* B1 O3 Sb1 (P-1): r2SCAN+rVV10 elastic constant (C45) 4.6 GPa, elastic constant (C46) -11.3 GPa, elastic constant (C56) 2.0 GPa
* Au2 Mg4 Sn1 (R-3m): DFT (r2SCAN) elastic constant (C11) 100 GPa, elastic constant (C12) 57.5 GPa, elastic constant (C13) 39.0 GPa, elastic constant (C33) 73.7 GPa, elastic constant (C44) 21.4 GPa, elastic constant (C14) -14.3 GPa
* Ag1 Pd2 Te2 (C2/m): DFT (r2SCAN) elastic constant (C44) 16.5 GPa, elastic constant (C55) 16.2 GPa, elastic constant (C66) 7.7 GPa, elastic constant (C15) 4.1 GPa, elastic constant (C25) -3.7 GPa, elastic constant (C35) 0.5 GPa
* Ta3Al (Cmcm): DFT (r2SCAN) elastic constant (C44) 54.2 GPa, elastic constant (C55) 109 GPa, elastic constant (C66) 77.7 GPa
* gadolinium aluminum borate (C2): DFT (r2SCAN) elastic constant (C11) 271 GPa, elastic constant (C12) 182 GPa, elastic constant (C13) 146 GPa, elastic constant (C22) 416 GPa, elastic constant (C23) 131 GPa, elastic constant (C33) 303 GPa
* Hf1 S1 Zr1 (P3m1): DFT (r2SCAN) elastic constant (C11) 206 GPa, elastic constant (C12) 87.2 GPa, elastic constant (C13) 101 GPa, elastic constant (C33) 210 GPa, elastic constant (C44) 89.5 GPa, elastic constant (C14) -39.3 GPa
* O12 Ta1 Ti5 (C2/m): r2SCAN+U elastic constant (C44) 90.2 GPa, elastic constant (C55) 164 GPa, elastic constant (C66) 83.2 GPa, elastic constant (C15) -7.3 GPa, elastic constant (C25) 71.7 GPa, elastic constant (C35) 1.5 GPa
* C12H10ClIN2 (P-1): r2SCAN+rVV10 elastic constant (C11) 16.7 GPa, elastic constant (C12) 7.8 GPa, elastic constant (C13) 7.0 GPa, elastic constant (C22) 18.0 GPa, elastic constant (C23) 15.0 GPa, elastic constant (C33) 25.3 GPa
* Ni2 Pt1 (Immm): DFT (r2SCAN) elastic constant (C44) 122 GPa, elastic constant (C55) 73.1 GPa, elastic constant (C66) 127 GPa
* NdNiSi2 (Cmcm): DFT (r2SCAN) elastic constant (C44) 94.1 GPa, elastic constant (C55) 70.8 GPa, elastic constant (C66) 88.5 GPa
* sodium tetrafluoroaurate (I4/mcm): DFT (r2SCAN) elastic constant (C11) 56.2 GPa, elastic constant (C12) 31.3 GPa, elastic constant (C13) 26.8 GPa, elastic constant (C33) 73.1 GPa, elastic constant (C44) 22.5 GPa, elastic constant (C66) 26.3 GPa
* Bi1 Sn1 Y2 (Cmcm): r2SCAN+rVV10 elastic constant (C11) 110 GPa, elastic constant (C12) 26.3 GPa, elastic constant (C13) 66.6 GPa, elastic constant (C22) 144 GPa, elastic constant (C23) 16.3 GPa, elastic constant (C33) 107 GPa
* La4AsNSe2 (P2/m): r2SCAN+rVV10 elastic constant (C44) 61.0 GPa, elastic constant (C55) 59.1 GPa, elastic constant (C66) 46.7 GPa, elastic constant (C15) -21.3 GPa, elastic constant (C25) 22.6 GPa, elastic constant (C35) -0.1 GPa
* Ga2 In1 Mg8 (P-1): DFT (r2SCAN) elastic constant (C11) 74.0 GPa, elastic constant (C12) 31.7 GPa, elastic constant (C13) 31.9 GPa, elastic constant (C22) 72.2 GPa, elastic constant (C23) 32.1 GPa, elastic constant (C33) 73.2 GPa
* C3 N3 Sb2 Zr8 (P-3m1): DFT (r2SCAN) elastic constant (C11) 275 GPa, elastic constant (C12) 135 GPa, elastic constant (C13) 140 GPa, elastic constant (C33) 286 GPa, elastic constant (C44) 121 GPa, elastic constant (C14) 0.9 GPa
* CoC8O4F4·4H2O (P-1): r2SCAN+U+rVV10 elastic constant (C44) 19.0 GPa, elastic constant (C55) 32.6 GPa, elastic constant (C66) 16.4 GPa, elastic constant (C14) -6.3 GPa, elastic constant (C15) -19.8 GPa, elastic constant (C16) 8.2 GPa
* Bi4 Ca12 N3 S1 (Im-3m): r2SCAN+rVV10 elastic constant (C11) 113 GPa, elastic constant (C12) 24.8 GPa, elastic constant (C44) 40.5 GPa
* C8H8Ag2N6O11Zn (P-1): r2SCAN+rVV10 elastic constant (C11) 44.0 GPa, elastic constant (C12) 31.9 GPa, elastic constant (C13) 32.6 GPa, elastic constant (C22) 64.5 GPa, elastic constant (C23) 42.4 GPa, elastic constant (C33) 91.4 GPa
* Ag5 F5 O1 (C2/m): DFT (r2SCAN) elastic constant (C11) 92.7 GPa, elastic constant (C12) 55.2 GPa, elastic constant (C13) 64.4 GPa, elastic constant (C22) 70.5 GPa, elastic constant (C23) 55.8 GPa, elastic constant (C33) 90.3 GPa
* CdCl2-type NiCl2 (R-3m): r2SCAN+U+rVV10 elastic constant (C11) 105 GPa, elastic constant (C12) 28.7 GPa, elastic constant (C13) 9.6 GPa, elastic constant (C33) 30.4 GPa, elastic constant (C44) 7.3 GPa, elastic constant (C14) -1.8 GPa
* Ga3 Mg2 Rh2 (C2/m): DFT (r2SCAN) elastic constant (C46) 6.2 GPa
* Ir1 La1 (Cmcm): DFT (r2SCAN) elastic constant (C44) 39.6 GPa, elastic constant (C55) 15.3 GPa, elastic constant (C66) 26.1 GPa
* Sc4AsP2 (Cmcm): DFT (r2SCAN) elastic constant (C44) 46.8 GPa, elastic constant (C55) 47.4 GPa, elastic constant (C66) 69.7 GPa
* B2 Co3 Ta1 (Imma): DFT (r2SCAN) elastic constant (C11) 523 GPa, elastic constant (C12) 128 GPa, elastic constant (C13) 201 GPa, elastic constant (C22) 575 GPa, elastic constant (C23) 160 GPa, elastic constant (C33) 516 GPa